Zr in P63/mmc, hexagonal, silicon diffusion via vacancies, substituting for Zr, as a complex with a vacant Zr site by r2SCAN (remark: this method missed its lab check on differences between solutes) -> intrinsic diffusion activation energy (equilibrium vacancies) 3.38 eV, diffusion activation energy at constant vacancy concentration 1.09 eV
sinoite (Si2ON2), substitutional antimony impurity at the silicon site by DD-RSH-CAM (remark: a charge may not be stable; the carriers may be the host's own; the host's gap may be too wide; this method missed its lab check) -> transition level (-3/-4) above E_v 7.48 eV, transition level (-3/-4) below E_c 0.63 eV
the aqueous equilibrium [Cu(HO2)(H2O)4]⁺ + HO2⁻ ⇌ [Cu(HO2)2(H2O)3] + H2O, ligand, in any protonation state: peroxide by LC-ωPBE-D3(BJ)/SMD//B3LYP-D4 with no outer waters (remark: the same calculation in ωB97M-V/SMD missed its lab check; the method's mean absolute error on like measurements is 8.8 log units) -> log10 of the complex formation constant at 25 °C 11.7
baddeleyite-type HfO2, missing oxygen atom next to a substitutional magnesium impurity at the hafnium site, charge -1, spin 1/2, on the O site with 3 Hf at a mean 2.08 Å, about C1 symmetry, nucleus: Mg with 6 O at 2.03 to 2.33 Å, part of the defect, 4.15 Å from the atom with the most spin by PBEsol on HSE06 geometries -> ²⁵Mg NQCC 7.52 MHz, site spin magnetisation (Voronoi-cell integration) 0.068 electrons
antipolar o-HfO2 (Pbca) with 3.12% Sr cation substitution compensated by 1.56% vacancies on the O sublattice, epitaxially strained to the (111) plane of the polar phase at -1% biaxial strain, in its own lowest-energy orientation, single Hf31SrO63 SQS by HSE06 on r2SCAN+rVV10 geometries (remark: not checked against measurements) -> energy above the polar Pca2_1 film -19.1 meV per formula unit
Co in P63/mmc, free-standing 0.93 nm diameter [10-10] nanowire, 28 atoms per repeat by RPBE on rescaled PBEsol geometries (remark: not checked against measurements) -> formation energy per atom relative to the parent bulk crystal at 0 K 0.669 eV per atom, energy relative to bulk, normalised to the nominal surface area (T = 0 K) 2.30 J m⁻²
hydroxylated (0001) slab of wurtzite ZnO (bridging OH: 5.6 nm⁻²), C atom (in C6H18HfN3; bonded to 3 H and N; one of 6 alike) of the adsorbed product of the step O-H* + Hf(NMe2)4 → O-Hf(NMe2)3* + HNMe2, surface coverage 0.92 nm⁻² by r2SCAN ΔSCF on r2SCAN+rVV10 geometries (remark: its lab check passed, but had no case like this; the slab has an unscreened polarization field; the slab's own field lowers the top's lines by roughly 0.2 eV against the substrate's; the product may have lower forms) -> binding energy E_b of the carbon 1s level with respect to the vacuum level of the surface without adsorbates (calibrated to one measured line) 289.04 eV
aqueous scission of the zirconium–oxygen bond in Zr(OH)2F-OZr(OH)3 (a molecular model for ZrO2) by HF in the presence of H3O⁺, 1 M pre-complexed etchant, +3 explicit H2O, new metal-ligand bond forms first by ωB97M-V/SMD//B3LYP-D4 (remark: this method missed its lab check; includes the metal's uptake of water; the metal may hold too few waters; forms with a further bridge, which can be much lower, were left out) -> E_el(reactant complex) − E_el(separated reactants) -195.3 kJ mol⁻¹, electronic energy of the Zr–F bond-forming first transition state with respect to the separated reactants -181.6 kJ mol⁻¹, electronic energy of intermediate I1 (bond retained, non-aqua ligand newly attached to the metal) measured from the separated-reactant limit -254.4 kJ mol⁻¹, electronic energy of the second transition state (2 hydrogen transfers) with respect to the isolated reactants -195.4 kJ mol⁻¹, relative electronic energy of intermediate 2 with the bond uncleaved and a new ligand other than water at the metal center (separated reactants = 0) -265.4 kJ mol⁻¹, electronic energy of the third transition state (2 hydrogen transfers) with respect to the isolated reactants -205.4 kJ mol⁻¹
amorphous SiO2 with 4.1 OH per 100 Å² of surface, tricarbonyl(1,3-cyclohexadiene)ruthenium adsorbed, surface cell area 1.45 nm² by ωB97M-V//r2SCAN+rVV10 (remark: not checked against measurements; one patch of a glass that a learned potential made; the slab has a lower form) -> E_ads of the molecule (negative = bound) -0.96 eV
bridged organosilica glass (SiCOH) with 25% CH2 and 75% O bridges (simulated as Si32C16O48H32), one H2O molecule, energetically preferred site in one glass model, centered 2.19 Å from the nearest atom of the unperturbed network, closest approach H–O at 1.96 Å by PBE0-D3(BJ) on r2SCAN+rVV10 geometries (remark: not checked against measurements; the glass is a bond-switching model) -> dissolution energy (referenced to the free gas, negative if favorable) -0.47 eV
beta-Si3N4, substitutional antimony impurity at the silicon site, orientationally averaged, 1×10²⁰ cm⁻³ defects in the -1 charge state, Sb displaced on relaxation into an interstitial–vacancy-like pair, without phonon–carrier scattering by r2SCAN + T-matrix and Boltzmann transport (remark: this method missed its lab check on dopants that give free carriers; the defect's scattering is probably a little low; this method makes the pure crystal's conductivity far too high) -> phononic thermal conductivity k_ph at 200 K 84.9 W/m-K, phononic thermal conductivity k_ph at 400 K 53.1 W/m-K, phononic thermal conductivity k_ph at 600 K 40.3 W/m-K
a-InGaZnO4 obtained at a quenching rate of 270 K ps⁻¹, interstitial H (charge 0; as H on metal; nearest metals Zn at 1.7 Å, Zn at 1.7 Å, Zn at 2.6 Å, Zn at 2.7 Å and Zn at 3.0 Å) by HSE06 on r2SCAN geometries (remark: not checked against measurements; a learned potential made the glass; this form is never the stable one in HSE06) -> In, Ga and H hyperfine-induced ESR width (SD of the full spectrum about its centre) 11.8 mT, overall ESR hyperfine broadening from In, Ga and H nuclei (standard deviation σ, single dominant nucleus excluded) 3.1 mT, participation ratio (PR) of the spin density as a fraction of a roughly 170-atom cell 0.037
bare MgO(100), Cl atom (bonded to Si, and to Mg of the surface; one of 2 alike) of intact adsorbed SiH2Cl2, coverage 0.71 per nm² by r2SCAN+rVV10 (remark: a bond of the surface opens) -> bonded Cl–Si distance 2.31 angstrom, r(Cl_ads–Mg_surf) 2.49 angstrom, height relative to the topmost heavy atom of the surface before adsorption 2.6 angstrom
gas-phase abstraction Cu(iPr-amd) + H → Cu(CH3CH(CH2)NC(CH3)NCH(CH3)CH3) + H2, iPr-amd: N,N'-diisopropylacetamidinate by transition-state theory with Eckart tunneling on r2SCAN-D4//ωB97X-D3(BJ) (remark: not checked against measurements; the pair may be trapped as a complex) -> log₁₀ of the rate coefficient in cm³ molecule⁻¹ s⁻¹ at 100 °C in the high-pressure limit -8.7, log₁₀ of the rate coefficient in cm³ molecule⁻¹ s⁻¹ at 200 °C in the high-pressure limit -8.6, log₁₀ of the rate coefficient in cm³ molecule⁻¹ s⁻¹ at 300 °C in the high-pressure limit -8.6, log₁₀ of the rate coefficient in cm³ molecule⁻¹ s⁻¹ at 400 °C in the high-pressure limit -8.6
C3H3NS binding to [In(H2O)6]³⁺ in water (giving [In(C3H3NS)(H2O)5]³⁺ + H2O), ligand, in any protonation state: thiazole by r2SCAN-D4/SMD//B3LYP-D4 with 12 explicit outer waters (remark: the same calculation in ωB97M-V/SMD missed its lab check; the method's mean absolute error on like measurements is 1.9 log units) -> log10 of the complex formation constant at 25 °C 1.5
amorphous indium gallium zinc oxide with an atomic ratio of In:Ga:Zn = 4:2:3, O atom (bonded to 2 In and 1 Ga; 2.54 Å from the defect) at an O vacancy holding one H (charge -1; as H on metal; the missing O was bonded to 1 In, 1 Ga and 1 Zn; nearest metals Ga at 1.4 Å, In at 1.8 Å, Zn at 2.2 Å, In at 3.2 Å and Zn at 3.3 Å) by r2SCAN (remark: not checked against measurements; a learned potential made the glass; it may ionize in a larger cell; metals trap two of the electrons, and in HSE06 such forms are almost never as stable as charge +1; without the cell's charged background, about 0.2 eV higher per unit of positive charge; with the core hole its sign may differ) -> initial-state contribution to the O 1s binding energy shift from the average over O atoms in the defect-free film -0.22 eV, O 1s binding energy shift in the initial-state approximation, relative to the same atom without the defect -0.34 eV
gas-phase electron-impact dissociative ionization GaF3(C2H4) + e⁻ → C2H4⁺ + GaF3 + 2e⁻ by PBE0-D3(BJ)//ωB97X-D3(BJ) (remark: not checked against measurements) -> thermochemical threshold at 0 K 10.93 eV
amorphous ternary oxide containing indium and gallium in a mole ratio of 3 to 1, O atom (bonded to 2 In and 1 Ga at 1.82 to 2.28 Å), undefected host, quenched structure no. 3 by HSE06 on r2SCAN geometries (remark: such values missed their lab check; a learned potential made the glass) -> nuclear quadrupole coupling constant C_Q of ¹⁷O 1.65 MHz
Si-Si oxidation in the Si(OH)3-SiH3 silicon cluster model by Cl2(aq), oxidation by a one-step mechanism, 1 mol dm⁻³ etchant, 3 explicit water molecules added by PBE0-D3(BJ)/SMD//B3LYP-D4 (remark: this method missed its lab check) -> ΔG‡(25 °C, largest rise from reactants or any earlier minimum) 59.5 kJ mol⁻¹, log10 of the reaction rate per bond in 1/s from the Eyring equation at 25 °C with 1 M etchant 2.4
diamond cubic Si in Fd-3m, Ga on Si's site next to Zn on Si's site, charge 0, spin 1/2, about Cs symmetry, nucleus: Si with 4 Si at 2.35 to 2.36 Å, 2.35 Å from the atom with the most spin, mean of 2 alike by HSE06 (remark: probably depends on the cell's size) -> site spin magnetisation (Voronoi-cell integration) 0.029 electrons, p-orbital spin population in the atom's PAW sphere 0.011 electrons, integrated d spin density inside the atomic PAW sphere 0.002 electrons
interstitial H in amorphous Ga-Zn oxide (Ga:Zn = 1:5), 150-atom sample no. 7 by HSE06 (relaxed in HSE06) (remark: a learned potential made the glass; the activation energy is too high, to judge by measurements) -> percolation barrier for migration, referenced to the deepest site, charge +1 1.41 eV
the gas-phase ion-pair formation e⁻ + Hf(OMe)4(AsH3) → Hf(OMe)3(AsH3)⁺ + OCH3⁻ + e⁻ by B2GP-PLYP-D3(BJ)//ωB97X-D3(BJ) (remark: not checked against measurements) -> thermochemical threshold at 0 K 8.06 eV
thermal ALD of TiSi2 on Si-terminated C54-TiSi2(111) from Ti(CH3)2Cp2, then SiH3N(CH3)2, doses: 10 Pa for 2 s then 100 Pa for 10 s, with 5 s purges by a mean-field microkinetic model on RPBE//rev-vdW-DF2 (worse than guessing on published processes) (remark: this model missed its lab check; the model has no sink for the precursor's carbon, so any that stays limits growth; saturation is unsure, as dense layers rebuild the surface; no growth of TiSi2; that may be false, as this functional puts deposition too far uphill) -> net growth per cycle (GPC) of Si at 200 °C 0.00 atoms/nm², net growth per cycle (GPC) of Ti at 200 °C 0.00 atoms/nm², net growth per cycle (GPC) of Si at 300 °C 0.00 atoms/nm², net growth per cycle (GPC) of Ti at 300 °C 0.00 atoms/nm², net growth per cycle (GPC) of Si at 400 °C 0.00 atoms/nm², net growth per cycle (GPC) of Ti at 400 °C 0.00 atoms/nm²
overlayer of Al2O3 on (001)-oriented In0.5Ga0.5As terminated by cations, O atom (bonded to 3 Al at 1.80 to 1.96 Å; 2.7 Å from the defect's centre; 2.6 Å into the amorphous Al2O3 from the interface) at an O vacancy (charge +2; 3.3 Å into the amorphous Al2O3 from the interface) in a stack by HSE06 (remark: one small model of the interface; the alloy is an ordered stand-in) -> ground-state IAO charge of O -0.89 e
4H-SiC, manganese interstitial defect, 4H, q = +1, without phonon-carrier scattering, n_def = 1×10²⁰ cm⁻³ by r2SCAN + T-matrix and Boltzmann transport (remark: this method missed its lab check on dopants that give free carriers; the defect's scattering is probably a little low) -> average phonon-defect scattering rate at 2 THz due to force-constant changes only 0.044 ns⁻¹, average phonon-defect scattering rate at 3 THz due to force-constant changes only 0.22 ns⁻¹, average phonon-defect scattering rate at 4 THz due to force-constant changes only 0.72 ns⁻¹, average phonon-defect scattering rate at 6 THz due to force-constant changes only 4.5 ns⁻¹, average phonon-defect scattering rate at 8 THz due to force-constant changes only 48 ns⁻¹, average phonon-defect scattering rate at 12 THz due to force-constant changes only 100 ns⁻¹
AlH(CH3)2 adsorbed on Al/Ir-terminated IrAl(110) by r2SCAN+rVV10//rev-vdW-DF2 (remark: the same calculation in rev-vdW-DF2 missed its lab check; a bond is so stretched that an adsorbate may be little more than its pieces) -> adsorption energy ΔE_ads (exothermic negative) -3.22 eV, formation energy w.r.t. Al(s) + CH4(g) + H2(g) -1.27 eV
W2N in I41/amd, tetragonal, substitutional copper impurity at the tungsten site by RPBE on r2SCAN geometries (remark: not checked against measurements; the host's order may not be its lowest) -> dissolution energy of Cu with elemental bulk Cu and W as reference states 0.27 eV
BN in P63/mmc, hexagonal, layered hexagonal structure, in tension along [0001], other stresses relaxed by r2SCAN+rVV10 (remark: this method missed its lab check) -> tensile σ_ideal (first true-stress peak) 2.20 GPa, ratio of theoretical strength to Young's modulus (σ_th/E) 0.059
loss of neutral OH from gas-phase Cu(OH)⁻ to give Cu⁻ by ωB97M-V//ωB97X-D3(BJ) (remark: not checked against measurements) -> dissociation energy at 0 K 2.95 eV
gas-phase dissociative electron attachment e⁻ + ZrEtCl2 → ZrCl2⁻ + C2H5 by ωB97M-V//ωB97X-D3(BJ) (remark: not checked against measurements) -> thermochemical threshold at 0 K 1.45 eV
H at the bcc W Σ9 (114)[1-10] symmetric tilt GB, areal solute density 1/0.85 nm⁻² by r2SCAN (remark: not checked against measurements) -> E(solute at its most stable site on either fracture surface) − E(solute on an interstitial site in bulk W) -1.98 eV
He + La system (two neutral atoms in free space), ΔE = E_pair − ΣE_atom, lowest electronic state identified by scalar-relativistic r2SCAN (remark: not checked against measurements) -> interaction energy at a separation of 0.1 Å 7565.2 eV, interaction energy at a separation of 0.125 Å 5244.8 eV, interaction energy at a separation of 0.15 Å 3844.9 eV, interaction energy at a separation of 0.2 Å 2280.9 eV, interaction energy at a separation of 0.25 Å 1446.7 eV, interaction energy at a separation of 0.3 Å 962.2 eV